Calculated properties

- ZrGaH3 (C2/c): PBEsol lattice parameter along the a axis 3.494 Å, unit-cell parameter b 10.70 Å, lattice parameter c 5.453 Å
- Sn2Ge5Si (I-4), B substituting for Si, 1 in 4: PBEsol lattice parameter along the a axis 5.807 Å, lattice parameter c 11.57 Å, average distance from the dopant site to its 4 nearest neighbors 2.131 Å, per-atom volume change ΔV/V_0 -2.871 %